Calculated properties

GGA-PBEsol run on CdPbSnS3 [Pmn21] finished: transverse speed of sound in a polycrystal = 1.773 km/s, elastic Debye temperature = 207.3 K, hole mass (harmonic mean over directions) = 0.348 m_e
GGA-PBEsol run on K3Bi3Te2SSe3 [Cm] finished: transverse speed of sound in a polycrystal = 1.801 km/s, elastic Debye temperature = 189.1 K
SevenNet-l3i5 (machine-learned potential) run on CdZnSi2Sb3P [P1] finished: transverse speed of sound in a polycrystal = 1.934 km/s, elastic Debye temperature = 215.6 K
GGA-PBEsol run on MnCuGa [P63/mmc] finished: transverse speed of sound in a polycrystal = 2.966 km/s, elastic Debye temperature = 421.8 K
PET-MAD-S 1.6+D3(BJ) (machine-learned potential) run on Fr2Cs2CuBr3 [Cmmm] finished: transverse speed of sound in a polycrystal = 1.124 km/s, elastic Debye temperature = 103.2 K
PET-OMat-S (machine-learned potential) run on HfSc2Mn3Ge3 [Amm2] finished: transverse speed of sound in a polycrystal = 3.012 km/s, elastic Debye temperature = 392.7 K
PET-OMat-S (machine-learned potential) run on CaAlGaTe4 [Ama2] finished: transverse speed of sound in a polycrystal = 1.565 km/s, elastic Debye temperature = 163.2 K
GGA-PBEsol run on Pb2Sn2SeS2Te [Cm] finished: transverse speed of sound in a polycrystal = 1.970 km/s, elastic Debye temperature = 217.1 K
GGA-PBEsol run on Sc2MnRu2Sn [P-3m1] finished: transverse speed of sound in a polycrystal = 2.991 km/s, elastic Debye temperature = 393.6 K
r²SCAN run on CuAgGa2Se4 [I-4] finished: transverse speed of sound in a polycrystal = 2.070 km/s, elastic Debye temperature = 242.0 K
MACE-MPA-0 (machine-learned potential) run on SnPb5Si4Ge2 [Cm] finished: transverse speed of sound in a polycrystal = 1.439 km/s, elastic Debye temperature = 154.9 K
GGA-PBEsol run on Na2AcLuSe4 [P2/m] finished: transverse speed of sound in a polycrystal = 1.965 km/s, elastic Debye temperature = 216.7 K
PET-MAD-S 1.6 (machine-learned potential) run on Ba4HfSnO8 [Cmmm] finished: transverse speed of sound in a polycrystal = 2.983 km/s, elastic Debye temperature = 387.7 K
GGA-PBEsol run on Zr8TaW [P-1] finished: transverse speed of sound in a polycrystal = 1.973 km/s, elastic Debye temperature = 239.8 K
HSE run on In4PAs2Sb [P-4m2] finished: transverse speed of sound in a polycrystal = 2.317 km/s, elastic Debye temperature = 249.4 K
GGA-PBEsol run on CaMg2S3 [Immm] finished: transverse speed of sound in a polycrystal = 4.161 km/s, elastic Debye temperature = 513.6 K
GGA-PBEsol run on Rb2Au2SeS3 [Amm2] finished: transverse speed of sound in a polycrystal = 1.481 km/s, elastic Debye temperature = 164.4 K
GGA-PBEsol run on Rb2YBiTe4 [P2/m] finished: transverse speed of sound in a polycrystal = 1.718 km/s, elastic Debye temperature = 170.8 K
HISS run on Be2Mg2STe3 [Pmm2] finished: transverse speed of sound in a polycrystal = 2.447 km/s, elastic Debye temperature = 278.9 K
GGA-PBEsol run on Mg2La3In [Cmmm] finished: transverse speed of sound in a polycrystal = 1.977 km/s, elastic Debye temperature = 211.7 K
r²SCAN run on EuNiZnAl2 [I4mm] finished: transverse speed of sound in a polycrystal = 2.473 km/s, elastic Debye temperature = 312.0 K
PET-OMAD-S (machine-learned potential) run on YSc3S4 [Pm-3m] finished: transverse speed of sound in a polycrystal = 3.575 km/s, elastic Debye temperature = 453.1 K
HSE12s run on SrSiNb2O8 [C2/m] finished: transverse speed of sound in a polycrystal = 2.964 km/s, elastic Debye temperature = 403.4 K
HSE run on ZnNiO2 [Pmmm] finished: transverse speed of sound in a polycrystal = 3.682 km/s, elastic Debye temperature = 579.5 K